Computed values

We ran DFT (r2SCAN) on Na1 O5 P1 Tc1 (Pna2₁) and found that its volume per atom is 12.3 Å3/atom. We ran DFT (PBE) on Be1 Te1 (F-43m) and found that its volume per atom is 22.7 Å3/atom.